NaSrTmCl6 [P-31c] | r2SCAN+rVV10 (remark: 4f levels left out) | energy above hull: 29 meV/atom | density: 3.25 g/cm³
cubic Ti6SnBi [#200] | DFT (r2SCAN) | mean spins with what they induce (Ti): 1.03 μB